DFT results

Zr$_{3}$Mg$_{2}$ (space group R$\bar{3}$m, No. 166) by TM -> D(E) averaged from about 0.2 eV below to about 0.2 eV above E$_{F}$ 1.326 states/eV per atom
Sr$_{2}$Au$_{3}$Pb (space group R$\bar{3}$m, No. 166) by r2SCAN -> D(E) averaged from about 0.2 eV below to about 0.2 eV above E$_{F}$ 0.424 states/eV per atom
Cr$_{2}$Ni (space group Fmmm, No. 69), in the Nb$_{2}$Ni lattice by PBEsol -> D(E) averaged from about 0.2 eV below to about 0.2 eV above E$_{F}$ 1.706 states/eV per atom, avg. Fermi velocity v$_{F}$ 1.889 10⁵ m/s
SbGa$_{4}$As$_{5}$ (space group R3m, No. 160) by vdW-DF-cx -> D(E) averaged from about 0.2 eV below to about 0.2 eV above E$_{F}$ 0.366 states/eV per atom
GaB$_{2}$As$_{2}$Sb (space group Imm2, No. 44) by r2SCAN -> D(E) averaged from about 0.2 eV below to about 0.2 eV above E$_{F}$ 0.070 states/eV per atom
WGe$_{2}$ (tungsten digermanide) (space group I4/mmm, No. 139) by optB88-vdW -> D(E) averaged from about 0.2 eV below to about 0.2 eV above E$_{F}$ 0.323 states/eV per atom, avg. Fermi velocity v$_{F}$ 4.467 10⁵ m/s
Ga4SSe3Te2 (space group R3m) by r2SCAN -> D(E) averaged from about 0.2 eV below to about 0.2 eV above E$_{F}$ 0.244 states/eV per atom
LiMoOsAl (space group F-43m), -1.2% biaxial strain in the (001) plane by HSE06 -> D(E) averaged from about 0.2 eV below to about 0.2 eV above E$_{F}$ 0.054 states/eV per atom, E$_{strain}$ 3.530 meV per atom, average in-plane stress (tensile positive) -3.518 GPa
Ga$_{2}$AlN$_{2}$Sb (space group Cm, No. 8) by HSE12s -> D(E) averaged from about 0.2 eV below to about 0.2 eV above E$_{F}$ 0.165 states/eV per atom
Mo2Mn3Si (space group R-3m), on the lattice of Nb2Mn3Si by PBEsol+SOC -> D(E) averaged from about 0.2 eV below to about 0.2 eV above E$_{F}$ 1.017 states/eV per atom, largest atomic spin magnetic moment 1.528 μB, largest absolute orbital contribution to an atom's magnetic moment 0.016 μB
LuHfZr$_{2}$N (space group P4/mmm, No. 123) by MS2 -> D(E) averaged from about 0.2 eV below to about 0.2 eV above E$_{F}$ 0.936 states/eV per atom
BaSrCd$_{4}$In$_{2}$Ga$_{2}$ (space group Amm2, No. 38) by HISS -> D(E) averaged from about 0.2 eV below to about 0.2 eV above E$_{F}$ 0.345 states/eV per atom
Cu$_{2}$HgPbTe$_{4}$ (space group I$\bar{4}$2m, No. 121) by HSE06 -> D(E) averaged from about 0.2 eV below to about 0.2 eV above E$_{F}$ 0.070 states/eV per atom
Hf3NbC2N2 (space group P-6m2) by r2SCAN -> D(E) averaged from about 0.2 eV below to about 0.2 eV above E$_{F}$ 0.229 states/eV per atom
CaMgZn$_{2}$Al (space group I$\bar{4}$m2, No. 119), +1.5% (001) biaxial strain by SOGGA -> D(E) averaged from about 0.2 eV below to about 0.2 eV above E$_{F}$ 0.483 states/eV per atom, average in-plane stress (tensile positive) 1.115 GPa
ZrTiMoN$_{3}$ (space group Imm2, No. 44) by LDA -> D(E) averaged from about 0.2 eV below to about 0.2 eV above E$_{F}$ 0.438 states/eV per atom
Hf$_{2}$GaBi$_{3}$ (space group P$\bar{4}$m2, No. 115), 3 GPa by rSCAN -> D(E) averaged from about 0.2 eV below to about 0.2 eV above E$_{F}$ 0.412 states/eV per atom
Hf$_{2}$CSb (space group P6$_{3}$/mmc, No. 194) by OFR2 -> D(E) averaged from about 0.2 eV below to about 0.2 eV above E$_{F}$ 0.462 states/eV per atom
HfNbRuZn (space group I4/mmm, No. 139) by HSE06 -> D(E) averaged from about 0.2 eV below to about 0.2 eV above E$_{F}$ 0.459 states/eV per atom
InAlBi2 (space group Pmmn) by optB86b-vdW -> D(E) averaged from about 0.2 eV below to about 0.2 eV above E$_{F}$ 0.410 states/eV per atom
Ca$_{3}$Al (space group P4/mmm, No. 123), in the Ca$_{3}$Mg lattice by PBEsol (remark: doubtful) -> D(E) averaged from about 0.2 eV below to about 0.2 eV above E$_{F}$ 1.363 states/eV per atom
HfNiSn (space group P63/mmc) by HSE06 -> D(E) averaged from about 0.2 eV below to about 0.2 eV above E$_{F}$ 0.677 states/eV per atom
CuZnSb (space group Cmcm, No. 63) by HISS+SOC (remark: doubtful) -> D(E) averaged from about 0.2 eV below to about 0.2 eV above E$_{F}$ 0.258 states/eV per atom
AgCu2AsTe4 (space group I-42m), -0.8% biaxial strain in the (001) plane by optB88-vdW -> D(E) averaged from about 0.2 eV below to about 0.2 eV above E$_{F}$ 0.299 states/eV per atom